Calculated properties

Within PET-OMat-S (machine-learned potential), Sr2BiI (P4/mmm) (on the lattice of Ca2BiI) is found to have a second-order elastic constant C44 of 9.24 GPa and a ν_VRH of 0.320.

Ni3Co4Pt3 (P3m1) was studied in MACE-MPA-0 (machine-learned potential), where its second-order elastic constant C44 equals 76.96 GPa, its ν_VRH equals 0.310, its polycrystalline longitudinal elastic wave velocity v_l equals 5.124 km/s, its S-wave velocity of the polycrystalline material equals 2.690 km/s and its Debye temperature derived from elastic moduli equals 383.3 K.